Calculated properties

crystal  space group  case  functional  remark  result
cleavage of SiH₃Cl* into SiH₃* + Cl* on a TaSi₂(10-12) slab terminated by Si and pre-covered by 7.9 CH₃ per nm²  -  cell cross-section 1.53 nm^2  RPBE//rev-vdW-DF2  the layer has a lower arrangement that the search missed; the barrier may be far too high, as the path may not begin at the reactant's lowest pose; the saddle has no imaginary mode on a rigid slab; the surface itself rearranges; further bonds break past the saddle  energy of the transition state relative to the gas-phase reactant 1.94 eV; energy of the transition state less that on the clean surface, both relative to the gas 1.86 eV
nickel disilicide (NiSi₂)  Fm-3m  Sbᵢ diffusion  RPBE on r2SCAN geometries  not checked against measurements  migration barrier (in all three dimensions) 1.47 eV; solution energy at the highest saddle (against bulk Sb) 6.68 eV
GaAlAs₂:Cd (P-4m2, [Cd] = 6.8×10²⁰ cm⁻³, 6.25% of Al sites)  -  neutral dopants arranged periodically in an ordered alloy, fixed undoped r2SCAN cell, without spin-orbit interaction  HSE06 on r2SCAN geometries  not checked against measurements  number of free holes per dopant 1; calculated band gap of the undoped host 1.825 eV
the gas-phase protolysis WBr4I + HI → WBr3I2 + HBr  -  -  PW6B95-D3(BJ)//ωB97X-D3(BJ)  the same calculation in ωB97M-V missed its lab check on activation energies; strong spin-orbit coupling is left out  activation enthalpy at 298 K (from separated reactants, doublet path) 7.5 kJ/mol
NiAl  Pm-3m  La migration by the vacancy mechanism, on Ni's site, paired with a vacancy of Ni  PBEsol on r2SCAN geometries  not checked against measurements; activation energies built on it missed their lab check  migration barrier (in all three dimensions) 2.42 eV; top of the highest hop in which the guest moves (above the lowest guest-vacancy pair) 2.42 eV
interstitial H near the β-Ga₂O₃(-201)/a-Al₂O₃ interface  -  4.2 Å into the amorphous Al2O3 from interface 2, bonded to 1 O at charge +1, bonded to 2 Al at charge -1, Fermi level at the VBM of β-Ga2O3, against H2 molecules  HSE06  one site in one model; its depth differs with its charge; not checked against measurements  formation energy (charge -1) 5.85 eV
amorphous In-Ga-Zn-O (In:Ga:Zn = 1:2:1)  -  O atom (bonded to 2 Ga and 1 Zn; 3.48 Å from the defect) at interstitial H (charge -1; as a hydroxyl; nearest metals In at 2.7 Å, In at 2.9 Å, Ga at 3.1 Å, Ga at 3.2 Å and In at 3.2 Å)  r2SCAN  not checked against measurements; a learned potential made the glass; metals trap two of the electrons, and in HSE06 such forms are almost never as stable as charge +1; includes a lasting rearrangement of the glass; without the cell's charged background, about 0.2 eV higher per unit of positive charge; with the core hole its sign may differ  initial-state O 1s binding-energy shift (relative to its element's mean in the defect-free film) -0.12 eV; initial-state O 1s binding-energy shift (relative to the same atom without the defect) -0.48 eV
hydroxylated (0001) slab of hexagonal La₂O₃ (OH coverage: 10.0 nm⁻²)  -  surface O atom (bonded to H and 2 La; accepting an H bond from O; 0.2 Å above the adsorbate-free surface's top heavy atom) beside intact adsorbed HCOOH, surface coverage 0.83 nm⁻²  r2SCAN ΔSCF on r2SCAN+rVV10 geometries  its lab check passed, but had no case like this; one of several forms of this termination; the surface is metastable, as it has a lower form; the substrate's O line converged slowly; at best metastable, as a reacted form is lower; a bond of the surface opens; a little less sure, as it converged slowly  core-level O 1s binding-energy shift (relative to the substrate's own line) 2.49 eV; final-state (screening) part of the O 1s shift (relative to the substrate's own line) 1.50 eV